LaMgPd2 (Pmmn) | DFT-r2SCAN (remark: metallic, and in good metals electrons carry most of the heat) | B/G ratio 3.73 | speed of longitudinal sound waves 3.65 km s⁻¹ | speed of sound (transverse waves) 1.62 km s⁻¹ | average sound velocity 1.83 km s⁻¹ | TD 195 K | κ_min 0.49 W/(m K)
cubic ThFe4P12 (No. 204) | DFT-r2SCAN | B/G ratio 1.14 | speed of longitudinal sound waves 7.99 km s⁻¹ | speed of sound (transverse waves) 5.08 km s⁻¹ | average sound velocity 5.59 km s⁻¹ | TD 693 K | κ_min 1.8 W/(m K)